La2AlGaO6 in P4/mmm / GGA-PBEsol / lattice constant a: 3.821 Å / lattice constant c: 7.644 Å / density: 6.999 g/cm³ / mean distance to the nearest neighbour: 2.050 Å
TlBiS2 in R-3m, No. 166, uniaxial strain ∥ [11-20]: -3.6%, transverse dimensions constant / LDA / energy relative to the unstrained cell: 10.61 meV/atom / uniaxial stress, positive in tension: -3.854 GPa
ordered Hf0.75Zr0.25C in P4/mmm, No. 123 / PET-MAD-S 1.6 (machine-learned potential) / formation energy: -1.10 eV per atom
ordered Ge0.75Si0.25 in R3m, No. 160, ε_biax = +2.4% in the (11-20) plane / HSEsol (remark: doubtful: the step to a band edge, which was taken from another method's bands, may not hold here) / theoretical band gap: 0.48 eV